Computed values

With r²SCAN+rVV10 shifted to the HSE06 gap, we obtain for C20H26N10O14 (P-1, triclinic) an onset of direct absorption at 1 per μm of 2.97 eV, a calculated onset above band gap of 0.02 eV, an onset of direct absorption at 10 per μm of 3.03 eV, a direct absorption at 589 nm of 0.00 per μm and an efficiency of an ideal solar cell 0.5 μm thick by direct absorption of 5.0 %.
Calculations on CsCeCo2Br8 (R-3, rhombohedral) with r²SCAN+U+rVV10 shifted to the HSE06 gap yield an onset of direct absorption at 1 per μm of 4.71 eV, a calculated onset above band gap of 1.13 eV, an onset of direct absorption at 10 per μm of 5.37 eV, a direct absorption at 589 nm of 0.00 per μm and an efficiency of an ideal solar cell 0.5 μm thick by direct absorption of 0.0 %.
Calculations on Cs3FeCl5 (I4/mcm, tetragonal) with r²SCAN+U+rVV10 shifted to the HSE06 gap yield an onset of direct absorption at 1 per μm of 3.99 eV, a calculated onset above band gap of 0.36 eV, an onset of direct absorption at 10 per μm of 5.94 eV, a direct absorption at 589 nm of 0.00 per μm and an efficiency of an ideal solar cell 0.5 μm thick by direct absorption of 0.0 %.
Calculations on PbNiCr2O8 (P-3m1) with r²SCAN+U shifted to the HSE06 gap yield an onset of direct absorption at 1 per μm of 3.67 eV, a calculated onset above band gap of 0.13 eV, an onset of direct absorption at 10 per μm of 3.84 eV, a direct absorption at 589 nm of 0.00 per μm and an efficiency of an ideal solar cell 0.5 μm thick by direct absorption of 0.6 %.
With r²SCAN+rVV10 shifted to the HSE06 gap, we obtain for C6H7BrO4 (P21, monoclinic) an onset of direct absorption at 1 per μm of 5.50 eV, a calculated onset above band gap of 0.12 eV, an onset of direct absorption at 10 per μm of 5.53 eV, a direct absorption at 589 nm of 0.00 per μm and an efficiency of an ideal solar cell 0.5 μm thick by direct absorption of 0.0 %.
With r²SCAN+U+rVV10 shifted to the HSE06 gap, we obtain for InCrCl6 (C2, monoclinic) an onset of direct absorption at 1 per μm of 4.29 eV, a calculated onset above band gap of 0.09 eV, an onset of direct absorption at 10 per μm of 4.46 eV, a direct absorption at 589 nm of 0.00 per μm and an efficiency of an ideal solar cell 0.5 μm thick by direct absorption of 0.0 %.
With r²SCAN+rVV10 shifted to the HSE06 gap, we obtain for NaCaPuCl6 (P-31c, trigonal) an onset of direct absorption at 1 per μm of 5.82 eV, a calculated onset above band gap of 2.15 eV, an onset of direct absorption at 10 per μm of 6.13 eV, a direct absorption at 589 nm of 0.00 per μm and an efficiency of an ideal solar cell 0.5 μm thick by direct absorption of 0.1 %.
Calculations on C8H2Cl2N2O2 (Pnma, orthorhombic) with r²SCAN+rVV10 shifted to the HSE06 gap yield an onset of direct absorption at 1 per μm of 2.94 eV, a calculated onset above band gap of 0.10 eV, an onset of direct absorption at 10 per μm of 3.10 eV, a direct absorption at 589 nm of 0.00 per μm and an efficiency of an ideal solar cell 0.5 μm thick by direct absorption of 5.4 %.
With r²SCAN+rVV10 shifted to the HSE06 gap, we obtain for (NH4)3Ta2(NH)3Cl7 (Cmcm, orthorhombic) an onset of direct absorption at 1 per μm of 3.36 eV, a calculated onset above band gap of 0.04 eV, an onset of direct absorption at 10 per μm of 3.73 eV, a direct absorption at 589 nm of 0.00 per μm and an efficiency of an ideal solar cell 0.5 μm thick by direct absorption of 1.9 %.
Calculations on Cs2LaGdO4 (P-3m1, trigonal) with r²SCAN shifted to the HSE06 gap yield an onset of direct absorption at 1 per μm of 4.47 eV, a calculated onset above band gap of 0.22 eV, an onset of direct absorption at 10 per μm of 5.33 eV, a direct absorption at 589 nm of 0.00 per μm and an efficiency of an ideal solar cell 0.5 μm thick by direct absorption of 0.0 %.
With r²SCAN+rVV10 shifted to the HSE06 gap, we obtain for Rb2CaBrCl3 (Immm, orthorhombic) an onset of direct absorption at 1 per μm of 6.19 eV, a calculated onset above band gap of 0.20 eV, an onset of direct absorption at 10 per μm of 6.99 eV, a direct absorption at 589 nm of 0.00 per μm and an efficiency of an ideal solar cell 0.5 μm thick by direct absorption of 0.0 %.
Calculations on RbTlSnF6 (P-31c, trigonal) with r²SCAN shifted to the HSE06 gap yield an onset of direct absorption at 1 per μm of 5.29 eV, a calculated onset above band gap of 0.10 eV, an onset of direct absorption at 10 per μm of 5.43 eV, a direct absorption at 589 nm of 0.00 per μm and an efficiency of an ideal solar cell 0.5 μm thick by direct absorption of 0.0 %.
Calculations on rooseveltite (BiAsO4) with r²SCAN shifted to the HSE06 gap + SOC yield an onset of direct absorption at 1 per μm of 4.44 eV, a calculated onset above band gap of 0.11 eV, an onset of direct absorption at 10 per μm of 4.60 eV, a direct absorption at 589 nm of 0.00 per μm and an efficiency of an ideal solar cell 0.5 μm thick by direct absorption of 0.0 %.
With r²SCAN+rVV10 shifted to the HSE06 gap, we obtain for C14H12N2O2 (P21/c, monoclinic) an onset of direct absorption at 1 per μm of 2.86 eV, a calculated onset above band gap of 0.03 eV, an onset of direct absorption at 10 per μm of 2.93 eV, a direct absorption at 589 nm of 0.00 per μm and an efficiency of an ideal solar cell 0.5 μm thick by direct absorption of 6.2 %.
With r²SCAN+rVV10 shifted to the HSE06 gap, we obtain for C10H9F3N2O (P21, monoclinic) an onset of direct absorption at 1 per μm of 3.87 eV, a calculated onset above band gap of 0.01 eV, an onset of direct absorption at 10 per μm of 3.88 eV, a direct absorption at 589 nm of 0.00 per μm and an efficiency of an ideal solar cell 0.5 μm thick by direct absorption of 0.1 %.
Calculations on C6H6AgBF4N4 (Pc, monoclinic) with r²SCAN+rVV10 shifted to the HSE06 gap yield an onset of direct absorption at 1 per μm of 4.78 eV, a calculated onset above band gap of 0.18 eV, an onset of direct absorption at 10 per μm of 5.14 eV, a direct absorption at 589 nm of 0.00 per μm and an efficiency of an ideal solar cell 0.5 μm thick by direct absorption of 0.0 %.
Calculations on Sr2GdTaO6 (C2/m) with r²SCAN shifted to the HSE06 gap yield an onset of direct absorption at 1 per μm of 5.42 eV, a calculated onset above band gap of 0.31 eV, an onset of direct absorption at 10 per μm of 5.88 eV, a direct absorption at 589 nm of 0.00 per μm and an efficiency of an ideal solar cell 0.5 μm thick by direct absorption of 0.0 %.
With r²SCAN+U+rVV10 shifted to the HSE06 gap, we obtain for RbMgCoCl5 (C2/c, monoclinic) an onset of direct absorption at 1 per μm of 4.81 eV, a calculated onset above band gap of 0.02 eV, an onset of direct absorption at 10 per μm of 4.87 eV, a direct absorption at 589 nm of 0.00 per μm and an efficiency of an ideal solar cell 0.5 μm thick by direct absorption of 0.0 %.
With r²SCAN+rVV10 shifted to the HSE06 gap, we obtain for C12H28O4P2S4 (P-1) an onset of direct absorption at 1 per μm of 4.56 eV, a calculated onset above band gap of 0.34 eV, an onset of direct absorption at 10 per μm of 4.58 eV, a direct absorption at 589 nm of 0.00 per μm and an efficiency of an ideal solar cell 0.5 μm thick by direct absorption of 0.0 %.
Calculations on TlSr2YCl8 (P2/m) with r²SCAN+rVV10 shifted to the HSE06 gap yield an onset of direct absorption at 1 per μm of 5.18 eV, a calculated onset above band gap of 0.09 eV, an onset of direct absorption at 10 per μm of 6.02 eV, a direct absorption at 589 nm of 0.00 per μm and an efficiency of an ideal solar cell 0.5 μm thick by direct absorption of 0.0 %.
Calculations on Na2MnGe2S6 (Cc, monoclinic) with r²SCAN shifted to the HSE06 gap yield an onset of direct absorption at 1 per μm of 3.28 eV, a calculated onset above band gap of 0.08 eV, an onset of direct absorption at 10 per μm of 4.29 eV, a direct absorption at 589 nm of 0.00 per μm and an efficiency of an ideal solar cell 0.5 μm thick by direct absorption of 2.2 %.
With r²SCAN shifted to the HSE06 gap, we obtain for SbO(PO4) (P212121) an onset of direct absorption at 1 per μm of 5.26 eV, a calculated onset above band gap of 0.61 eV, an onset of direct absorption at 10 per μm of 6.14 eV, a direct absorption at 589 nm of 0.00 per μm and an efficiency of an ideal solar cell 0.5 μm thick by direct absorption of 0.0 %.
Calculations on Mg3PoO6 (R-3) with r²SCAN shifted to the HSE06 gap yield an onset of direct absorption at 1 per μm of 3.48 eV, a calculated onset above band gap of 0.32 eV, an onset of direct absorption at 10 per μm of 3.92 eV, a direct absorption at 589 nm of 0.00 per μm and an efficiency of an ideal solar cell 0.5 μm thick by direct absorption of 1.2 %.
Calculations on RbOH (Cmc21, orthorhombic) with r²SCAN shifted to the HSE06 gap yield an onset of direct absorption at 1 per μm of 5.59 eV, a calculated onset above band gap of 0.27 eV, an onset of direct absorption at 10 per μm of 6.74 eV, a direct absorption at 589 nm of 0.00 per μm and an efficiency of an ideal solar cell 0.5 μm thick by direct absorption of 0.0 %.